Calculated properties

Mo(C6H6)(CO) adsorbed on Mo(110) precovered with 8.0 O per nm², 1.12 nm² cell | r2SCAN+rVV10//rev-vdW-DF2 (remark: the same calculation in rev-vdW-DF2 missed its lab check on clean surfaces; the layer rearranges into a higher form than its reference, and a lower one may exist; close to its periodic image, so may depend on the cell's size; it binds differently on the clean surface) | shift in adsorption energy vs. the clean surface (positive if weaker): 1.52 eV
bare (100) surface of TiN, ordered monolayer of the phosphonic acid C6H7O3P (R-PO(OH)2 → RPO3* + H2, R = phenyl), 3.2 molecules per nm², 2 per cell | BEEF-vdW on rev-vdW-DF2 geometries (remark: this kind of calculation missed its lab check; such changes were mostly too negative) | ΔWF upon coating: 0.74 eV
O vacancy near the o-Hf0.5Zr0.5O2(100)/a-SiO2 interface, 1.8 Å into the orthorhombic Hf0.5Zr0.5O2 from interface 1, total charge 0, reaction: the O vacancy + H2 → 2 H on its cations | RPBE + transition-state theory with a kT/h prefactor (remark: one path at one site in one model; not checked against measurements) | log10 of the ZPE-corrected forward rate constant in s⁻¹ at 125 °C: 5.8 | log10 of the ZPE-corrected forward rate constant in s⁻¹ at 400 °C: 8.9 | log10(k_rev/s⁻¹) with zero-point energy correction at 125 °C: -4.5 | log10(k_rev/s⁻¹) with zero-point energy correction at 400 °C: 2.8
amorphous InGaZnO4 of low density (5.53 g/cm³), O atom (neighbours Ga at 1.81 Å (which has 5 O), Zn at 1.92 Å (4 O), Zn at 1.93 Å (4 O); 3.36 Å from the defect) at an O vacancy (charge 0; the missing O was bonded to 2 In and 1 Ga; nearest metals Ga at 1.2 Å, In at 1.8 Å, In at 2.6 Å, Ga at 3.3 Å and Zn at 3.6 Å) | r2SCAN (remark: not checked against measurements; a learned potential made the glass; with the core hole its sign may differ) | initial-state chemical shift of the O 1s binding energy from its mean in the defect-free film: -1.11 eV | initial-state ΔBE(O 1s) vs. the same atom without the defect: -0.46 eV
elementary step CO2* + * → CO* + O* on Ru(10-15) | r2SCAN+rVV10//rev-vdW-DF2 (remark: not checked against measurements) | reaction energy at infinite separation of the adsorbed species: -1.00 eV
OH-terminated amorphous Al2O3 (7.2 OH nm⁻²), MoO2Cl2 adsorbed on a full inhibitor layer of phenol (bound by phenol + OH* → C6H5O* + H2O; 3.6 per nm²), less one molecule per cell,, 1.11 nm² cell | transition-state theory on HSE06-D3(BJ)//r2SCAN+rVV10 (remark: not checked against measurements; one patch of a glass that a learned potential made; the slab has a lower form; with estimated vibrations) | Arrhenius activation energy of molecular desorption at 400 °C: 1.14 eV | log10 of the molecular desorption rate constant in s⁻¹ at 250 °C: 7.0 | log10 of the molecular desorption rate constant in s⁻¹ at 400 °C: 9.5 | log10 of the molecular desorption rate constant in s⁻¹ at 550 °C: 11.0
bare CoSi2(111), ending in a Si-Co-Si trilayer, N atom (bonded to 2 C and Zr, and to Si of the surface; one of 3 alike) of intact adsorbed ZrCp(NMe2)3, coverage 0.91 per nm² | PBEsol ΔSCF on r2SCAN+rVV10 geometries (remark: its lab check passed, but had no case like this) | Fermi-referenced N 1s XPS binding energy calibrated to a single measured peak: 399.16 eV
gas-phase oxidative addition Ir(MeCp) + HCl → IrH(MeCp)Cl | collision theory for hard spheres 5 Å across (remark: not checked against measurements; no saddle was found, and the real rate may be far lower; needs a change of spin, so may be far slower; may be far slower at low pressure) | singlet-channel upper bound on log₁₀[k∞(100 °C)/(cm³ molecule⁻¹ s⁻¹)]: -9.4 | singlet-channel upper bound on log₁₀[k∞(200 °C)/(cm³ molecule⁻¹ s⁻¹)]: -9.4 | singlet-channel upper bound on log₁₀[k∞(300 °C)/(cm³ molecule⁻¹ s⁻¹)]: -9.3 | singlet-channel upper bound on log₁₀[k∞(400 °C)/(cm³ molecule⁻¹ s⁻¹)]: -9.3
Σ65 (11 3 0)[001] symmetric tilt grain boundary in bcc W | RPBE (remark: not checked against measurements) | work of separation per unit area: 4.83 J/m2
single Hf atom on freestanding 1H-WS2 monolayer with one S vacancy in the top S layer | rev-vdW-DF2 on r2SCAN+rVV10 geometries (remark: the same calculation in r2SCAN+rVV10 missed its lab check) | E_ads at the most favorable site, referenced to the isolated atom, positive for binding: 6.14 eV | energy at the top of the pass-through barrier, relative to the atom far from the sheet: 0.27 eV | energy relative to an adatom on the pristine sheet at its deepest site: -4.12 eV | ΔETS for passing through the sheet (ref. adatom on pristine sheet): 2.29 eV
the gas-phase dissociative electron attachment e⁻ + Sc(SiMe3)Cl2 → ScCl2 + SiMe3⁻ | PBE0-D3(BJ)//ωB97X-D3(BJ) (remark: not checked against measurements) | thermochemical onset at 0 K: 1.59 eV
alpha-quartz GeO2 (space group P3121), N on O's site, in its lowest form at each charge | r2SCAN (remark: not checked against measurements) | acceptor ionization energy (0/−): 2.62 eV | pressure coefficient of ε(0/-1) − EV: 0 meV/GPa | pressure coefficient of the energy separation from the (0/-1) level up to the CBM: 42 meV/GPa